Simulation summary

| formula | symmetry | method | average volume per atom [Å3/atom] |
|---|---|---|---|
| KCd2AlS4 | I-42m | AM05 | 24.9 |